ordered In0.5Ga0.5Se (space group Pm, monoclinic) by r2SCAN+D3(BJ)-ATM → electron effective mass m* 0.12 m0
sodium iodide (NaI) (space group R-3m, rhombohedral) by HSE06@PBE → calculated band gap Eg 4.65 eV; vs experimental value: NaI (Fm-3m): band gap = 5.89 eV
Pd2IrNiSi8 (space group P2/m) by PET-OMat-S (machine-learned potential) (remark: doubtful: it relaxed to a cell whose proportions differ from the given one's by over 8%) → Debye temperature derived from elastic moduli 291.1 K
MgAu2PbSn2 (space group R3m, rhombohedral), bismuth-for-lead substitution, 1 in every 4 substituted by r2SCAN+SOC → mean density of states in a window of roughly ±0.4 eV centred on EF 0.362 states/eV per atom